DFT results

When P on S's site in CuGa5S8 in F-43m is calculated with a hydrogen-like model (on r2SCAN's band mass) (remark: a hydrogen-like estimate), the dopant acceptor level above the VBM is 0.06 eV and the ionization energy of the deepest defect level, measured from the nearer band edge is 0.06 eV.